Crystal & Symmetry & System & Functional & Result \\
\hline
ZnCd$_{2}$S$_{2}$Se & Imm2 & +1% [100] uniaxial strain & Stillinger-Weber (force field) & strain energy 0.759 meV atom⁻¹; uniaxial stress (+ tensile, − compressive) 1.008 GPa \\
MgAlSe2I & P2/m & +1.8% shear strain between [001] and [010] & PBE+D3(BJ) & strain energy 0.315 meV atom⁻¹; shearing stress (τ) 0.210 GPa \\